Calculated properties

dissociation of adsorbed SiCl2I2 into SiCl2I* and I* on Si-terminated t-WSi2(112) (tetragonal) by harmonic transition-state theory on rev-vdW-DF2 (remark: this method missed its lab check on barriers; an adsorbate has partly split) → 200 °C forward rate constant, log10(k/s⁻¹) 11.1, 300 °C forward rate constant, log10(k/s⁻¹) 11.2, 400 °C forward rate constant, log10(k/s⁻¹) 11.3
reaction intermediate of Mo(CO)5 + HI → MoHI(CO)5 (oxidative addition, gas phase), singlet state, old and new bonds both present by ωB97M-V//ωB97X-D3(BJ) (remark: not checked against measurements) → H − H(separated reactants) at 298 K -64.1 kJ/mol